| Crystal | Symmetry | System | expt. | Theory | Calculated minimum direct band gap [eV] |
|---|---|---|---|---|---|
| zircon-type O₄VY | - | at 6 GPa | O4VY (I41/amd) at ambient pressure: band gap 3.7 eV (phosphor host, Eu activated) | HSE06 hybrid DFT | 4.500 |
| cesium indium sulfide CsInS₂ | No. 119 | - | - | HSE06 hybrid DFT | 2.792 |
| wolframite-type InO₄V | No. 13 | - | - | TASK | 2.264 |
| cobalt bromide CoBr₃ | No. 12 | lattice parameters set to RhBr₃ values | - | GW (G₀W₀@HSE06) | 3.702 |